DFT results

- Al-terminated CsCl-type NiAl(111) under a thin melt-quenched SiO2 layer, layer of 40 atoms per nm², mean of 2 samples, 128 Å² surface cell: PBEsol + Boltzmann transport (remark: the same calculation in r2SCAN missed its lab check on pure metals; a learned potential made the layer) diffusivity of surface scattering, 1 - p (0 if perfectly specular) 0.840, dρ/d(1/t) per surface in the thick-film limit 13.15 μΩ cm nm
- the gas-phase reaction In(nPr)3 → InH(nPr)2 + propene: CCSD(T)//PBE0-D3(BJ) (remark: not checked against measurements) ΔH‡_298K for a single step 141.8 kJ mol⁻¹